Calculated properties

Q: What does HISS give for the (100) surface of Cd₃Se₂Te [#44] (13.2 Å thick layer)?
A: The electron affinity is 4.1 eV.

Task: estimate the r2SCAN result for a neutral Mg vacancy in Sr2MgZnBi4 [C2] (32-atom cell, from the pure elements).
Answer: defect formation energy 1.3 eV